Computed values

## ZrIr2Pt (P4/mmm), (110) surface
r²SCAN results
work function: 4.4 eV

## PdGaAl (R-3m), (0001) slab
r²SCAN results
work function: 4.4 eV

## ε′-FeH, (10-13) slab
r²SCAN results
work function: 4.5 eV

## TiNb4Te8 (P63/mmc), (10-10) surface
r²SCAN+rVV10 results
work function: 4.5 eV

## Mn2Ni2GaAs (P21/m), (10-1) surface
r²SCAN results
work function: 4.2 eV

## Y4MgIrSi2 (I4/mcm), (411) surface
r²SCAN results
work function: 3.4 eV

## U2Os3Si (P63/mmc), (10-11) surface
r²SCAN results
work function: 3.2 eV

## D8m W$_{5}$Si$_{3}$, (100) slab
r²SCAN results
work function: 4.3 eV

## Ti$_{6}$Mo$_{2}$Ge (R-3), (02-21) slab
r²SCAN results
work function: 3.6 eV

## YFe$_{2}$Ge$_{2}$ (I4/mmm), (105) slab
r²SCAN results
work function: 3.6 eV

## Li$_{2}$AuBi (Pnma), (201) slab
r²SCAN+D4 results
work function: 2.8 eV

## AuAs$_{2}$P (I-42d), (103) slab
r²SCAN+rVV10 results
work function: 5.0 eV

## ZrWN2 (Pnma), (011) surface
r²SCAN results
work function: 2.7 eV

## CaIrO$_{3}$ (Pnma), (121) slab
r²SCAN results
work function: 5.1 eV

## Co$_{2}$Pt (P-3m1), (01-11) slab
r²SCAN results
work function: 5.1 eV

## ScFe (I4/mcm), (112) slab
PBEsol results
work function: 3.5 eV

## Ti2CrCoAs2 (P21/m), (110) surface
r²SCAN+rVV10 results
work function: 4.1 eV

## Ba(O$_{2}$)$_{3}$ (C2/c), (310) slab
r²SCAN results
work function: 5.0 eV

## Fe$_{3}$As (P6$_{3}$/mmc), (21-30) slab
r²SCAN results
work function: 4.3 eV

## Mn2Cu3Ga (R-3m), (21-31) surface
r²SCAN results
work function: 4.1 eV

## orthorhombic Mn$_{2}$B (Fddd), (130) slab
r²SCAN results
work function: 4.8 eV

## TiNiSi-type MnCoSi, (101) slab
r²SCAN results
work function: 4.4 eV

## Cr$_{3}$Mn$_{2}$ (I4/mmm), (114) slab
r²SCAN+rVV10 results
work function: 3.9 eV

## Ti$_{4}$MnIn$_{2}$Al (P4/mmm), (111) slab
r²SCAN results
work function: 4.1 eV

## TaNb4Fe4As4 (I4/m), (210) surface
r²SCAN results
work function: 4.2 eV

## MgCu (Pm-3m), (111) slab
r²SCAN results
work function: 3.8 eV

## Mn$_{2}$Co$_{4}$B$_{3}$ (Pmma), (201) slab
r²SCAN results
work function: 4.3 eV

## CaMgAg$_{2}$Bi$_{2}$ (P2$_{1}$/m), (100) slab
r²SCAN+rVV10 results
work function: 3.4 eV

## FeSi (P2$_{1}$/c), (010) slab
r²SCAN results
work function: 4.4 eV

## CaMn$_{4}$C$_{4}$ (I4/m), (310) slab
r²SCAN results
work function: 3.9 eV

## Cr$_{2}$P (Pnnm), (100) slab
r²SCAN results
work function: 4.7 eV

## FeNiP (P-62m), (10-10) slab
r²SCAN results
work function: 4.6 eV